compound  symmetry  system  theory  result
bixbyite In2O3  Ia-3  F on O's site next to interstitial F  DFT-HSE06  transition level above valence band (+1/0) 0.32 eV; transition level below conduction band (+1/0) 2.29 eV
La2SiO4Se  Pbcm  (010) surface, ending in La over 2 O  DFT-r2SCAN  filled surface states above valence top 0.14 eV; empty surface states below conduction bottom 0.64 eV; tensile surface stress averaged over directions -0.7 N/m
EuAl2Ge2  P-3m1  (0001) surface, ending in Al over Ge  DFT-r2SCAN  outer atoms move out from slab middle (Al) -0.18 Å
wurtz-kesterite Ag$_{2}$CdSnS$_{4}$  -  N substituting for S, 2a site, fractional coordinates 0.86, 0.18, 0.5, growth limit where the defect forms most readily  r2SCAN+rVV10 with HSE06 band edges  formation energy with Fermi level in mid gap 3.60 eV